Calculated properties

According to PBEsol, tetragonal Na2SnBi5 (I4/mmm, tetragonal) has a formation energy per atom of -0.1 eV atom⁻¹.
According to HSE06@PBE, a neutral Li interstitial in NaLiNb2O6 (R3) (40-atom cell) has a calculated width of the largest electronic gap close to E_F of 4.945 eV, a calculated HOMO-LUMO energy gap ΔE_HL of 0.862 eV, a total spin magnetic moment of the cell of 0.989 μB and a largest atomic spin magnetic moment of 0.364 μB.